Calculated properties

At the r²SCAN+U level, CsV(SO₄)₂ [R-3] shows an atomic volume of 15.2 Å³ per atom.
At the DFT (r2SCAN) level, Ba₃Sr₄Ca₅ intermetallic [P-1] shows an atomic volume of 53.9 Å³ per atom.